Calculated properties

formula; system; functional; remark; result
H-covered Si(001)-2×1, with one P atom just under the site; "reaction SiH4(g) + H* → SiH3* + H2(g) (exchange with a surface group; the molecule's Si atom gives one of its own H atoms to the leaving group, and takes the surface's) at a surface Si atom, 2.36 nm² cell"; r2SCAN+rVV10; -; "ZPE(TS) − ZPE(adsorbed state) -0.13 eV; zero-point energy correction to the transition-state energy relative to the separated reactants -0.09 eV; ZPE contribution to the adsorption energy of the precursor state before reaction 0.04 eV; ZPE(separated products) − ZPE(separated reactants) -0.10 eV"
OH-terminated amorphous InGaZnO4 (6.9 OH/nm²); "reaction O-SiH2I* + H2O → O-SiH2(OH)* + HI (co-reactant's ligand exchange; following O-H* + SiH2I2 → O-SiH2I* + HI; the grafted Si is bonded to one O of the surface), 1.16 nm² cell"; r2SCAN+rVV10; one patch of a glass that a learned potential made; "zero-point correction to the activation barrier (from an intermediate) -0.12 eV; zero-point energy correction to the transition-state energy relative to the separated reactants 0.13 eV; ZPE contribution to the adsorption energy of the precursor state before reaction 0.11 eV; ZPE(separated products) − ZPE(separated reactants) -0.06 eV"
clean (110)-oriented InAs surface; reaction Ga (adatom) + In (top layer) → Ga (top layer) + In (adatom) (an adatom's exchange into the top layer), 1.57 nm² cell; r2SCAN+rVV10; -; "ZPE correction to E_a -0.01 eV; zero-point correction to ΔE_rxn 0.00 eV"
clean Si(001)-2×1, with its top layer of Ge; reaction N (adatom) + Ge (top layer) → N (top layer) + Ge (adatom) (an adatom's exchange into the top layer), 2.36 nm² cell; r2SCAN+rVV10; -; "ZPE correction to E_a 0.00 eV; zero-point correction to ΔE_rxn 0.02 eV"
otherwise H-covered Si(001)-2×1 with rebonded SB steps; reaction GeH3C4H9(g) → GeH2C4H9* + H* (dissociative adsorption) at two neighbouring rebonded atoms at a step's foot (bare Si and bare Si), 4.73 nm² cell; r2SCAN+rVV10; the saddle may be that of another motion; "ZPE(TS) − ZPE(adsorbed state) -0.04 eV; zero-point energy correction to the transition-state energy relative to the separated reactants -0.05 eV"
H-covered Si(001)-2×1; "reaction Si2Cl6(g) + H* → SiCl3* + SiHCl3(g) (exchange with a surface group; the two bonds swap partners) at a surface Ge atom next to Si, 2.36 nm² cell"; r2SCAN+rVV10; -; "ZPE contribution to E_a (from the adsorbed state) -0.04 eV; zero-point energy correction to the transition-state energy relative to the separated reactants -0.02 eV; zero-point vibrational energy (ZPVE) correction to the adsorption energy prior to reaction 0.02 eV; ZPE contribution to ΔE_rxn (separated products relative to separated reactants) 0.03 eV"
hydroxylated wurtzite ZnO(0001) with 5.6 bridging OH/nm²; reaction O-H* + Zr(NMe2)4 → O-Zr(NMe2)3* + HNMe2 (first ligand exchange), 1.08 nm² cell; r2SCAN+rVV10; "other bonds change too; the polar slab has an unscreened field"; "zero-point-energy correction to the energy barrier from the initial state of the path -0.08 eV; zero-point energy correction to the transition-state energy relative to the separated reactants -0.07 eV; ZPE(separated products) − ZPE(separated reactants) 0.05 eV"
amorphous Si3N4 with 4.3 NH2 and 4.3 NH per nm²; etch step (*N)2(*NH)Si(NH2) + HF(g) → (*N)2SiF(NH2)···*NH2 (HF adding across the Si-N back bond (to *NH)), at the Si that starts bonded to N at 1.71, N at 1.71, N at 1.81 and N at 1.85 Å, 1.16 nm² cell; r2SCAN+rVV10; "one patch of a glass that a learned potential made; one site of one small amorphous model; the surface is metastable, as it has a lower form"; "zero-point vibrational energy (ZPVE) correction to the barrier height from the adsorbed state 0.07 eV; ZPE correction to the transition-state energy relative to the separated reactants 0.13 eV; zero-point contribution to the adsorption energy of the reactant 0.06 eV"